Calculated properties

compound	symmetry	theory	splitting between the top valence band and the next same-spin band [eV]
(NH₄)₂Fe(C₂O₄)Cl₃·2H₂O	#11	r2SCAN+U+rVV10	0.07
Mn₃O₂(BO₃)	#55	r2SCAN+U	0.00